Simulation summary

[DFT-PBEsol] Al2 Co1 Zr6 (P6̄2m), +1.5% uniaxial strain along [11-20]: strain energy Es = 2.055 meV atom⁻¹, tension-positive uniaxial stress = 2.253 GPa
[DFT-PBE] B1 C4 Nb4 V2 (C2/m): largest local magnetic moment (spin contribution) = 0.000 μ_B
[PBE+D3(BJ)] Cl1 P1 Si1 (Ima2) (remark: without LO-TO splitting): top zone-centre optical mode = 618 cm^-1
[DFT-PBEsol] LiAlO₂ (lithium metaaluminate) (R3̄m): calculated Eg^dir = 3.951 eV
[r2SCAN+D3(BJ)] Al1 B7 N8 (P6̄m2), at 1 GPa: calculated Eg^dir = 3.176 eV
[DFT-PBE] CoPd (P4/mmm): electronic DOS in a window of about ±0.2 eV centered on the Fermi energy = 1.129 states/eV per atom, avg. Fermi velocity vF = 3.361 10⁵ m/s, spin polarization ratio near the Fermi energy = -74.03 %, largest local magnetic moment (spin contribution) = 1.970 μ_B [experimental value: CoPd (phase not stated): ordered moment = 2 μB (for Co, neutron diffraction)]
[DFT-PBEsol] Ga1 In1 O6 Sc2 (P6̄m2), at 6 GPa: unit-cell parameter a = 3.372 angstrom, c lattice constant = 11.70 angstrom, D_calc = 5.338 g/cm³, average nearest-neighbor distance ⟨dNN⟩ = 2.007 angstrom, shortest O–neighbor distance in the first coordination shell = 1.890 angstrom, longest O–X distance (X = first-shell neighbor) = 2.159 angstrom
[DFT-PBEsol] S5 Se1 W3, two-dimensional crystal: CBM effective mass = 0.32 m_e
[PBE+U] Hf1 O4 V1 (Cmmm), +1.6% uniaxial strain along [100]: magnetic moment = 0.17 Bohr magnetons per atom
[DFT-r2SCAN] C1 Hf1 N1 Ti1 (Pm), -0.8% uniaxial strain along [001]: electronic DOS in a window of about ±0.4 eV centered on the Fermi energy = 0.287 states/eV per atom, strain energy Es = 1.157 meV atom⁻¹, tension-positive uniaxial stress = -3.923 GPa
[DFT-PBE] Ga3AlN4 (Cm): atomic volume = 11.5 Å^3/atom
[PET-MAD-S 1.6+D3(BJ) (machine-learned potential)] ZnSiO3 (C2/m), +1% uniaxial strain along [010]: strain energy Es = 0.892 meV atom⁻¹, tension-positive uniaxial stress = 3.048 GPa